DFT results

rev-vdW-DF2 gives an ordered monolayer of the aminosilane C15H36N2Si (O-H* + R-SiMe2(NMe2) → O-SiMe2R* + HNMe2, R = 11-aminoundecyl) on OH-terminated α-Al2O3(0001) with a bridging OH density of 15.3 nm⁻² (packing density 3.41 molecules/nm², 2 per supercell) a number of tail bonds in the gauche conformation of 0 per cell, an average number of bonds anchoring the adsorbate to the surface of 1 per molecule and an average length of the bonds between the molecule's silicon and surface oxygen of 1.67 Å.